Calculated properties

Calculations on Be2 Cs1 I5 (C2, #5) with PET-OMat-S (machine-learned potential) yield a volume of 41 A^3/atom.

Calculations on H1 K1 Na1 P1 (P3m1, #156) with r²SCAN yield a volume of 23 A^3/atom.

With HSE, we obtain for Sr4Al5Si (Amm2) a volume of 29 A^3/atom.

With r²SCAN, we obtain for As4 Ga4 In3 Sb3 (R3m, #160) (under 3 GPa) a volume of 27 A^3/atom.

Calculations on Hg1 S3 Zn2 (P1, #1) with HSE yield a volume of 20 A^3/atom.

Calculations on Bi2 Ca1 Sn2 (P63/mmc, #194) with HSE yield a volume of 38 A^3/atom.

Calculations on Ge2 Ru1 Zr2 (P4/mbm, #127) with HSEsol yield a volume of 17 A^3/atom.

With GGA-PBEsol, we obtain for Hf3 O8 Sn1 (R-3m, #166) (under 15 GPa) a volume of 10 A^3/atom.

Calculations on Ge1 S1 Se1 (Ima2, #46) with PBEsol+D3 yield a volume of 26 A^3/atom.

With WC, we obtain for C2 Pb2 Ti1 Zr3 (P3m1, #156) a volume of 18 A^3/atom.

Calculations on S2 Se4 Sn2 Zr1 (Cm, #8) (under 2 GPa) with optPBE-vdW yield a volume of 25 A^3/atom.

Calculations on ZrSnSe2Te2 (P-3m1) with r²SCAN+D3(BJ) yield a volume of 29 A^3/atom.

Calculations on Sc4NiIn3 (P4/mmm) (spins alternating (100) planes) with r²SCAN yield a volume of 21 A^3/atom.

Calculations on Cl4 Cu2 Zn1 (I-42m, #121) with r²SCAN yield a volume of 22 A^3/atom.

With PET-OMat-S (machine-learned potential), we obtain for Cs2 Pd1 S2 (Cmc21, #36) ((100) in-plane biaxial strain of -1.2%) a volume of 30 A^3/atom.

With PET-OMat-S (machine-learned potential), we obtain for Ge1 Sc1 Y1 (I4/mmm, #139) a volume of 23 A^3/atom.